DFT results

According to r2SCAN+rVV10, a surface Al atom (bonded to 6 Al, and to N of the adsorbate; 0.6 Å above the adsorbate-free surface's top heavy atom; one of 2 alike) beside intact adsorbed Ti(NMe2)4 on bare Al(111) (coverage 0.91 per nm²) (remark: partly dissociated, with a bond stretched by over 18%) has a shortest Al–Al bond length of 2.80 Å, a d_max(Al–Al) of 2.92 Å and an Al–N bond length to the adsorbate of 1.97 Å.
At the HSE06 (partly with r2SCAN force constants) + T-matrix and Boltzmann transport level, the point defect La_Si in 4H-carborundum (4H, Si(k) site, neutral charge state, 1 unpaired electron, defect concentration 1 × 10²⁰ cm⁻³, directionally averaged) (remark: the same calculation in r2SCAN missed its lab check; leaves out scattering by the defect's spin or reorientation; from a small supercell, whose images affect the defect strongly; the force constants are rough) shows a lattice contribution to the thermal conductivity at 200 K of 151 W/mK, a lattice contribution to the thermal conductivity at 400 K of 101 W/mK and a lattice contribution to the thermal conductivity at 600 K of 77.8 W/mK.